{"formula": "titanium disilicide", "sg": "Cmcm, orthorhombic", "case": "Mn dissolved, chemical-potential range limited by precipitation of the pure elements or by vacancies forming spontaneously, without other compounds as competing phases", "xc": "PBEsol on r2SCAN geometries", "remark": "the same calculation in r2SCAN missed its lab check; this route is in doubt", "equilibrium activation energy of diffusion by Ti vacancies, from its most stable site (Ti-rich) [eV]": 9.68, "equilibrium activation energy of diffusion by Ti vacancies, from its most stable site (Si-rich) [eV]": 5.44}